Computed values

- SnGe2SiTe4S4 (P2): DFT-PBEsol electron effective mass 0.33 m₀
- HgPF6Br (P1, No. 1), 2D sheet, 2-layer: GLLB-SC electron effective mass 0.55 m₀
- phosphonium bromide (PH4Br) (P4/nmm, No. 129), 2D sheet, layer number N = 1: PBEsol+D3(BJ) (remark: doubtful) electron effective mass 1.41 m₀
- Hf3Pt2Se10 (C2/m, No. 12): GAM electron effective mass 0.55 m₀